First-principles data

PBEsol run on V5Mn4Cu in P4/mmm, no. 123, at p = 6 GPa finished: density of states within about 0.2 eV of the Fermi level = 0.559 states/eV per atom
r2SCAN run on Ti2Se3 in P21/m (remark: doubtful: the average over energy may be far from the value at the Fermi level itself, and can even change the other way) finished: density of states within about 0.2 eV of the Fermi level = 0.424 states/eV per atom